DFT results

Calculations on Si substituting for Ta at the (10-12) twin boundary in WC-type TaN (one solute atom per 0.69 nm²) with r²SCAN (remark: not checked against measurements) yield a Rice-Wang change in the work of separation per solute atom (negative if embrittling) (solute at its most stable site on either fracture surface) of -2.18 eV, a change in the work of separation per area (solute at its most stable site on either fracture surface) of -0.51 J/m² and a free-surface segregation energy from a substitutional site in bulk TaN (negative if bound) (solute at its most stable site on either fracture surface) of -4.17 eV.
Calculations on Ru replacing Ni at the Σ11 (113)[1$\bar{1}$0] STGB in fluorite-structure NiSi$_2$ (one solute atom per 0.72 nm²) with GGA-PBEsol (remark: not checked against measurements; the cut leaves faces that lie above the crystal's plain ones) yield a Rice-Wang change in the work of separation per solute atom (negative if embrittling) (solute at its most stable site on either fracture surface) of 0.89 eV.
With r²SCAN, we obtain for Ni at the coincidence-site interface formed by Mo(110) and wurtzite-type AlN(000$\bar{1}$) with N termination (one solute atom per 0.84 nm², matched at 6:5 surface cells, rotated by 19.5°, AlN strained by 1.4% and -0.6%) (remark: this method missed its lab check; an idealized interface, with no sites tried inside the AlN) a Rice-Wang change in the work of separation per solute atom (negative if embrittling) (solute on the Mo fracture surface) of 0.20 eV and a change in the work of separation per area (solute on the Mo fracture surface) of 0.04 J/m².
Calculations on C impurity at the Σ5 (210)[001] symmetric tilt grain boundary in face-centered cubic Au (one solute atom per 0.76 nm²) with RPBE (remark: only its sign in r2SCAN was checked against measurements) yield a Rice-Wang change in the work of separation per solute atom (negative if embrittling) (solute at its most stable site on either fracture surface) of -0.37 eV.
With GGA-PBEsol, we obtain for Cu-on-Si substitution at the tetragonal-MoSi$_2$(110)/Ti(0001) coincidence interface (one solute atom per 0.71 nm², matched at 4:9 surface cells, rotated by 0.1°, Ti strained by 2.8% and 2.5%) (remark: the same calculation in r2SCAN missed its lab check; an idealized interface, with no sites tried inside the Ti; a lower structure may exist; a lower, rearranged form isn't counted; the conductor would break within itself first) a Rice-Wang change in the work of separation per solute atom (negative if embrittling) (solute on the Ti fracture surface) of 0.26 eV.
Calculations on the fcc Cu Σ17(410)[001] STGB with a solute W atom (one solute atom per 0.79 nm²) with RPBE (remark: only its sign in r2SCAN was checked against measurements) yield a Rice-Wang change in the work of separation per solute atom (negative if embrittling) (solute at its most stable site on either fracture surface) of 0.02 eV.
Calculations on Ta substituting for Ti at the coincidence interface of C54 TiSi2(001) with Si-terminated 3C-SiC(111) (one solute atom per 0.59 nm², matched at 3:7 surface cells, rotated by 10.7°, SiC strained by 1.6% and 1%, with a the shortest axis and c the longest) with r²SCAN (remark: this method missed its lab check; an idealized interface, with no sites tried inside the SiC) yield a Rice-Wang change in the work of separation per solute atom (negative if embrittling) (solute on the TiSi2 fracture surface) of 0.01 eV and a change in the work of separation per area (solute on the TiSi2 fracture surface) of 0.00 J/m².
With rev-vdW-DF2, we obtain for Mg substituting for Cu at the coincidence interface of Al-terminated θ-CuAl2(001) with two sheets of graphene (one solute atom per 1.08 nm², matched at 3:20 surface cells, rotated by 15°, graphene strained by 3.5% and -0.4%) (remark: the same calculation in r2SCAN missed its lab check; an idealized interface, with no sites tried inside the graphene; a lower, rearranged form isn't counted; may depend strongly on the coverage; a lower, rearranged form on a fracture surface isn't counted) a Rice-Wang change in the work of separation per solute atom (negative if embrittling) (solute on the graphene fracture surface) of 1.16 eV.
With GGA-PBEsol, we obtain for Sb substituting for Si at the coincidence interface of C54 TiSi2(001) with bcc Ta(110) (one solute atom per 1.18 nm², matched at 6:15 surface cells, rotated by 10.7°, Ta strained by 1.6% and 0.2%, with a the shortest axis and c the longest) (remark: the same calculation in r2SCAN missed its lab check; an idealized interface, with no sites tried inside the Ta; the conductor would break within itself first) a Rice-Wang change in the work of separation per solute atom (negative if embrittling) (solute on the Ta fracture surface) of -0.64 eV.
Calculations on Mg substituted for Si at the (211) twin boundary of C11b-type WSi$_2$ (one solute atom per 0.85 nm²) with RPBE (remark: not checked against measurements) yield a Rice-Wang change in the work of separation per solute atom (negative if embrittling) (solute at its most stable site on either fracture surface) of 0.52 eV.
With GGA-PBEsol, we obtain for O interstitial at the coincidence-site-lattice interface between tetragonal MoSi$_2$(110) and N-terminated TiN(111) (one solute atom per 0.71 nm², matched at 4:9 surface cells, rotated by 0.1°, TiN strained by 0.9% and 0.6%) (remark: the same calculation in r2SCAN missed its lab check; an idealized interface, with no sites tried inside the TiN; the fracture surfaces are metastable) a Rice-Wang change in the work of separation per solute atom (negative if embrittling) (solute on the MoSi2 fracture surface) of -2.17 eV.
Calculations on Ga solute at the Σ17 (530)[001] symmetrical tilt GB in bcc Mo (one solute atom per 0.87 nm²) with RPBE (remark: only its sign in r2SCAN was checked against measurements) yield a Rice-Wang change in the work of separation per solute atom (negative if embrittling) (solute at its most stable site on either fracture surface) of -1.35 eV.
With r²SCAN, we obtain for Ru at the Ir(111)/TaN(0001) coincidence interface with Ta-terminated WC-type TaN (one solute atom per 1.02 nm², matched at 16:13 surface cells, rotated by 13.9°, TaN strained by 2.7% and 2.7%) (remark: this method missed its lab check; an idealized interface, with no sites tried inside the TaN; the host has moments that may be an artifact; the conductor would break within itself first) a Rice-Wang change in the work of separation per solute atom (negative if embrittling) (solute on the TaN fracture surface) of -0.37 eV and a change in the work of separation per area (solute on the TaN fracture surface) of -0.06 J/m².
Calculations on Cu replacing Si at the coincidence-lattice interface between Si-terminated CoSi$_2$(111) and N-terminated TaN(0001) in the WC structure (one solute atom per 0.86 nm², matched at 7:12 surface cells, rotated by 10.9°, TaN strained by -2.2% and -2.2%) with GGA-PBEsol (remark: the same calculation in r2SCAN missed its lab check; an idealized interface, with no sites tried inside the TaN; a lower structure may exist; the clean interface may be only metastable; the conductor would break within itself first; the fracture surfaces are metastable) yield a Rice-Wang change in the work of separation per solute atom (negative if embrittling) (solute on the CoSi2 fracture surface) of 0.78 eV.
Calculations on Mg at the Σ13 (31-40)[0001] symmetric tilt grain boundary in hcp Ru (one solute atom per 0.83 nm²) with RPBE (remark: only its sign in r2SCAN was checked against measurements; the host has moments that may be an artifact) yield a Rice-Wang change in the work of separation per solute atom (negative if embrittling) (solute at its most stable site on either fracture surface) of -0.74 eV.
Calculations on Co solute at the coincidence interface between Ru(0001) and Ti(0001) (one solute atom per 1.01 nm², matched at 16:13 surface cells, rotated by 13.9°, Ti strained by 2.2% and 2.2%) with r²SCAN (remark: this method missed its lab check; an idealized interface, with no sites tried inside the Ti; the conductor would break within itself first) yield a Rice-Wang change in the work of separation per solute atom (negative if embrittling) (solute on the Ti fracture surface) of 0.19 eV and a change in the work of separation per area (solute on the Ti fracture surface) of 0.03 J/m².
Calculations on Ru_Sc substitutional defect at the coincidence-site interface of Al$_3$Sc(111) and TiN(111), the latter N-terminated (one solute atom per 0.87 nm², matched at 1:4 surface cells, rotated by 0°, TiN strained by -3.4% and -3.4%) with RPBE (remark: the same calculation in r2SCAN missed its lab check; an idealized interface, with no sites tried inside the TiN; the conductor would break within itself first) yield a Rice-Wang change in the work of separation per solute atom (negative if embrittling) (solute on the Al3Sc fracture surface) of -0.60 eV.
With RPBE, we obtain for Cu substituting for Si at the coincidence interface of tetragonal WSi$_2$(110) with N-terminated TiN(111) (one solute atom per 0.71 nm², matched at 4:9 surface cells, rotated by 0.2°, TiN strained by 1.2% and 0.4%) (remark: the same calculation in r2SCAN missed its lab check; an idealized interface, with no sites tried inside the TiN; the fracture surfaces are metastable) a Rice-Wang change in the work of separation per solute atom (negative if embrittling) (solute on the WSi2 fracture surface) of -0.10 eV.
With r²SCAN, we obtain for Zr at the coincidence interface of Cu(111) with Ru(0001) (one solute atom per 0.72 nm², matched at 13:12 surface cells, rotated by 16.1°, Ru strained by -2.7% and -2.7%) (remark: this method missed its lab check; an idealized interface, with no sites tried inside the Ru; the conductor would break within itself first) a Rice-Wang change in the work of separation per solute atom (negative if embrittling) (solute on the Ru fracture surface) of -0.09 eV and a change in the work of separation per area (solute on the Ru fracture surface) of -0.02 J/m².
With RPBE, we obtain for Cr at the Cu(111)/TaN(0001) coincidence interface with Ta-terminated WC-type TaN (one solute atom per 0.66 nm², matched at 4:3 surface cells, rotated by 30°, TaN strained by -0.6% and -0.6%) (remark: the same calculation in r2SCAN missed its lab check; an idealized interface, with no sites tried inside the TaN; the conductor would break within itself first) a Rice-Wang change in the work of separation per solute atom (negative if embrittling) (solute on the TaN fracture surface) of -0.06 eV.
Calculations on Y at the coincidence interface of Cu(111) with β-Si3N4(0001) (one solute atom per 0.50 nm², matched at 9:1 surface cells, rotated by 0°, Si3N4 strained by -0.3% and -0.3%) with RPBE (remark: the same calculation in r2SCAN missed its lab check; an idealized interface, with no sites tried inside the Si3N4; the conductor would break within itself first; the fracture surfaces are metastable) yield a Rice-Wang change in the work of separation per solute atom (negative if embrittling) (solute on the Cu fracture surface) of 0.33 eV.
Calculations on interfacial Ni at coincident Mo(110)/3C-SiC(111) (Si-terminated) (one solute atom per 0.84 nm², matched at 6:5 surface cells, rotated by 19.5°, SiC strained by 2.3% and 0.2%) with GGA-PBEsol (remark: the same calculation in r2SCAN missed its lab check; an idealized interface, with no sites tried inside the SiC) yield a Rice-Wang change in the work of separation per solute atom (negative if embrittling) (solute on the Mo fracture surface) of -0.45 eV.
Calculations on Mo substitution for Ti at the (131) TB of C54 TiSi$_2$ (one solute atom per 0.73 nm², with a the shortest axis and c the longest) with RPBE (remark: not checked against measurements) yield a Rice-Wang change in the work of separation per solute atom (negative if embrittling) (solute at its most stable site on either fracture surface) of -0.14 eV.
Calculations on Mg-doped Σ9 (221)[1$\bar{1}$0] symmetric tilt grain boundary of fcc Rh (one solute atom per 0.87 nm²) with r²SCAN (remark: only its sign was checked against measurements; the host has moments that may be an artifact) yield a Rice-Wang change in the work of separation per solute atom (negative if embrittling) (solute at its most stable site on either fracture surface) of -0.80 eV and a change in the work of separation per area (solute at its most stable site on either fracture surface) of -0.15 J/m².